According to r²SCAN, a (110) slab of platinum germanide PtGe₂ (Fm3̄m, no. 225) (10.6 Å thin film) has a calculated band gap of 0.00 eV. Experiment gives bulk PtGe2 (Pnnm) a band gap of 0 eV (metallic, no gap).

According to r²SCAN+D4, a (010) slab of sodium thallium arsenide Na₂TlAs (P2₁/m, no. 11) (9.1 Å thin film) has an ionization potential of 3.33 eV.

At the PBEsol level, Fe substituting for Mg (4-fold site) in Mg2Mo3O8 (P63mc) (1 in 4) (remark: doubtful: this method may have relaxed the cell to another structure than the given one) shows a density of states within about 0.4 eV of the Fermi level of 0.230 states/eV per atom, a spin polarisation near the Fermi level of -45.00 % and a largest spin moment on one atom of 3.339 μB.

According to PBEsol, a neutral In vacancy (site 5 of 5) in In12GaSn3 (P4/mmm) (32-atom cell) has a density of states within about 0.4 eV of the Fermi level of 0.499 states/eV per atom.